First-principles data

With DFT (r2SCAN), we obtain for Al_Ni in MgNiY₂ (P4/mmm) (doped with 25% aluminum) a length of lattice vector a of 3.540 Å, a c lattice constant of 7.635 Å, an average nearest-neighbor distance at the 8-coordinate dopant site of 3.060 Å and a change in average atomic volume of 1.793 %. Calculations on In_Ge (site 1 of 5) in Ge₆Se₇Sn₂Te (Cm) (1 of 12 replaced) with r2SCAN+rVV10 yield a length of lattice vector a of 9.332 Å, a b lattice parameter of 7.791 Å, a c lattice constant of 12.09 Å, an average nearest-neighbor distance at the 3-coordinate dopant site of 2.764 Å and a change in average atomic volume of 0.368 %. With DFT-PBEsol, we obtain for Hg_Au in At₄Au₂Zn (P4̄2m) (1 of 8 replaced) a length of lattice vector a of 6.527 Å, a c lattice constant of 6.079 Å, an average nearest-neighbor distance at the 4-coordinate dopant site of 3.079 Å and a change in average atomic volume of 2.256 %. With DFT (r2SCAN), we obtain for hexagonal tantalum disilicide a length of lattice vector a of 4.783 Å and a c lattice constant of 6.556 Å. When it is measured, a = 4.784, c = 6.57 Å (hexagonal). Calculations on Pd₅TaZn₄ (P4/mmm) with DFT (r2SCAN) yield a length of lattice vector a of 2.858 Å, a c lattice constant of 17.57 Å, a density ρ of 11.27 g/cm3, a mean nearest-neighbor separation of 2.659 Å and a shortest interatomic distance of 2.633 Å. Calculations on Be3HgZn2Te6 (Cm) with hybrid DFT (HSE06) yield a length of lattice vector a of 7.248 Å, a b lattice parameter of 4.194 Å, a c lattice constant of 20.95 Å, a density ρ of 5.861 g/cm3, a mean nearest-neighbor separation of 2.526 Å and an average bond length from Zn to its 4 closest atoms of 2.623 Å. With DFT (r2SCAN), we obtain for K2VBr6 (Fm-3m) a length of lattice vector a of 10.32 Å. Calculations on Cs₃CuRb₂Sb₂ (R3̄m) with DFT (r2SCAN) yield a length of lattice vector a of 6.353 Å and a c lattice constant of 29.02 Å. With DFT (r2SCAN), we obtain for half-Heusler HfPbPt a length of lattice vector a of 6.435 Å, a density ρ of 14.48 g/cm3, a mean nearest-neighbor separation of 2.786 Å and a shortest interatomic distance of 2.786 Å. Calculations on Ag₆Au₃In₂ (C2/m) with DFT (r2SCAN) yield a length of lattice vector a of 9.091 Å, a b lattice parameter of 4.250 Å, a c lattice constant of 10.74 Å, a density ρ of 12.27 g/cm3, a mean nearest-neighbor separation of 2.885 Å and a β (conventional cell) of 106.7 °. With DFT (r2SCAN), we obtain for In substituting for Sn in Be2Sn2P3As (C2) (1 in 8) a length of lattice vector a of 12.27 Å, a b lattice parameter of 5.449 Å, a c lattice constant of 5.445 Å, an average nearest-neighbor distance at the 4-coordinate dopant site of 2.558 Å and a change in average atomic volume of -0.160 %. Calculations on S₄TaW (Pmmn) with r2SCAN+D3(BJ) yield a length of lattice vector a of 3.250 Å, a b lattice parameter of 12.23 Å, a c lattice constant of 5.640 Å, a density ρ of 7.302 g/cm3, a mean nearest-neighbor separation of 2.419 Å and an average layer-to-layer distance of 6.117 Å.